Computed values

MnCoSn4 (space group I422) | SevenNet-0 (machine-learned potential) (remark: not the ground state) | formation enthalpy -0.04 eV/atom
beta-Ga2O3 (space group C2/m) | DFT (PBEsol) | formation enthalpy -1.89 eV/atom [measured: formation enthalpy = -1100 kJ/mol (298 K)]